Simulation summary

We ran PET-OMAD-S (machine-learned potential) on Ta2WMoC4 [P3m1] and found that its elastic stiffness coefficient c44 is 185.0 GPa, its Poisson's ratio (Hill) is 0.253, its vL (polycrystal) is 6.519 km s⁻¹, its shear sound speed (polycrystalline) is 3.746 km s⁻¹ and its Debye temperature from elastic wave velocities is 560.4 K.